According to rSCAN, alpha-quartz silicon dioxide [No. 152] (remark: doubtful: it includes the strain energy of another functional's geometry) has a relative total energy (P6222 phase taken as zero) of -14.52 meV/atom.